First-principles data

Formula & System & Functional & Remark & Result \\
\hline
Ge(100)-(2×1):H with one H per dimer atom & etch step (*Ge)2GeF2 + HF(g) + HF(g) → (*Ge)GeF3 + *GeH + HF(g) (HF breaking the Ge-Ge back bond, with a second HF as the proton's relay; once the site has reacted with 1 HF), cell area 1.28 nm² & r²SCAN+rVV10 & - & length of the new Ge-F bond in the product 1.75 Å; length of the new Ge-H bond in the product 1.55 Å \\
Si0.5Ge0.5(100)-(2×1), with one H on each dimer atom & etch step (*Ge)(*Si)(*SiH)GeH + HF(g) → (*Ge)(*SiH)GeHF + *SiH (HF breaking the Ge-Si back bond), at the Ge that starts bonded to H at 1.54, Si at 2.40, Si at 2.46 and Ge at 2.44 Å, whose 2.40 Å bond breaks, 1.22 nm² cell & r²SCAN+rVV10 & one random arrangement of the alloy & length of the new Ge-F bond in the product 1.77 Å; length of the new Si-H bond in the product 1.48 Å \\